According to r2SCAN, monoclinic Ca4Cd2As2BiSb in Cm (constrained to the Ca4Mg2As2BiSb lattice) has an average nearest-neighbor distance of 2.859 Å and an average of the 4 shortest interatomic distances from the Cd site of 2.838 Å.

According to HSE06, Sc4TeSe5 in C2 (+3.6% uniaxial strain along [100], other dimensions held) has an average nearest-neighbor distance of 2.720 Å, a shortest Te–neighbor distance in the first coordination shell of 2.890 Å and a maximum distance from Te to its first-shell neighbors of 2.904 Å.

According to PBEsol, CsNiRhCl6 in P-31m (+3% shear strain between [11-20] and [1-100]) has an average nearest-neighbor distance of 2.424 Å, a shortest Ni–neighbor distance in the first coordination shell of 2.308 Å and a maximum distance from Ni to its first-shell neighbors of 2.357 Å.

According to rVV10, NbMn2Te6 in C2/m (+1.6% biaxial strain in the (010) plane, other dimensions held) has an average nearest-neighbor distance of 2.694 Å, a shortest Mn–neighbor distance in the first coordination shell of 2.661 Å and a maximum distance from Mn to its first-shell neighbors of 2.755 Å.

At the HSE06 level, β-CuCNS in R3m (+1.6% uniaxial strain along [11-20], other dimensions held) shows an average nearest-neighbor distance of 1.477 Å, a shortest S–neighbor distance in the first coordination shell of 1.657 Å and a maximum distance from S to its first-shell neighbors of 1.657 Å.

According to r2SCAN, a freestanding sheet of CdBr2 (uniaxial strain εyy = -1%, y in-plane and ⊥ shortest lattice vector) has an average nearest-neighbor distance of 2.783 Å, a vertical distance between the top and bottom atoms of 3.148 Å, a shortest Cd–neighbor distance in the first coordination shell of 2.783 Å, a maximum distance from Cd to its first-shell neighbors of 2.800 Å and a lateral strain ε_lat (in-plane) of 0.366 %.

At the r2SCAN level, triclinic Ca2HfBiO6 in P-1 (constrained to the Ba2HfBiO6 lattice) shows an average nearest-neighbor distance of 2.217 Å and an average of the 12 shortest interatomic distances from the Ca site of 3.046 Å.

At the PBEsol level, FeAl in Pm-3m (+3% shear strain between [001] and [110]) shows an average nearest-neighbor distance of 2.430 Å, a shortest Al–neighbor distance in the first coordination shell of 2.430 Å and a maximum distance from Al to its first-shell neighbors of 2.499 Å.